First-principles data

The Sn_Ga defect in Ti3GaCN [P-3m1, No. 164] (sublattice concentration 1/8) was studied in OFR2 (remark: doubtful: it includes the strain energy of another functional's geometry), where its energy of substitution equals 0.14 eV.

Within WC, ZrTi3Nb2Sb2 [I4mm, No. 107] (remark: doubtful: it includes the strain energy of another functional's geometry) is found to have a formation energy referenced to the P4/mmm phases of Ti2NbSb and Zr2NbSb of 23.80 meV atom⁻¹.